First-principles data

* gaseous MgCp2(NMe3): PBE0-D3(BJ) min. d(Mg-C) (central atom–ligand) 2.385 angstrom, d_max(Mg-C), center to ligand 2.471 angstrom, Mg-L bond length (L bound through N) 2.479 angstrom, partial charge on the central Mg from IAO population analysis 1.74 e, q_Bader(Mg), central atom 1.73 e
* gaseous Mg(EtCp)2: PBE0-D3(BJ) min. d(Mg-C) (central atom–ligand) 2.315 angstrom, d_max(Mg-C), center to ligand 2.344 angstrom, partial charge on the central Mg from IAO population analysis 1.78 e, q_Bader(Mg), central atom 1.71 e